| Compound | Symmetry | Case | Functional | Theoretical energy gap [eV] | expt. |
|---|---|---|---|---|---|
| Ge2SeTe | - | sheet, -1.5% uniaxial strain along a shortest lattice vector | HSE12s | 0.75 | - |
| GeBr3 | R-3 | in the GeI3 lattice | evGW0@r²SCAN | 6.08 | - |
| TaMoRh2 | P4/mmm | 7.5 GPa | DFT-PBEsol | 0.00 | - |
| Y3AlTe6 | R-3 | at 1 GPa | DFT-HSE06 | 0.94 | - |
| β-Y2Si2O7 | C2/m | at 3 GPa | DFT-HSE06 | 6.69 | - |
| ScGa2Al2 | I4/mmm | - | DFT-HSE06 | 0.00 | - |
| ordered Hf0.5Ti0.5NbSeTe3 | P1 | - | HSE06+D3(BJ) | 0.00 | - |
| cubic perovskite BTO | - | [001]–[110] shear strain: +1.5% | GW (G0W0 from PBE) | 3.01 | unstrained BaTiO3 (Pm-3m): band gap = 3.41 eV (thermal gap from high-temperature equilibrium conductivity (above 600 C), conductivity minimum vs PO2) |